Computed values

amorphous SiO2 with 4.1 OH per nm², reaction O-H* + HfCl4 → O-HfCl3* + HCl at a full inhibitor layer of CF3COOH (bound by CF3COOH + OH* → C2O2F3* + H2O; 3.4 per nm²), 1.45 nm² cell by optB88-vdW//r2SCAN+rVV10 (remark: not checked against measurements; one patch of a glass that a learned potential made; the slab has a lower form) -> apparent activation energy relative to the separated reactants 0.48 eV, energy barrier with respect to the adsorbed state 1.25 eV, inhibitor-induced shift in transition-state energy (inhibited minus uninhibited surface, each at its best site) 1.17 eV, ΔE, separated reactants → adsorbed products 0.44 eV, overall reaction energy, separated reactants to separated products 0.41 eV
Cu in #225, vacancy-assisted ruthenium migration, substitutional on the Cu site, paired with V_Cu by RPBE on r2SCAN geometries -> transition-state ruthenium magnetic moment 0.35 Bohr magnetons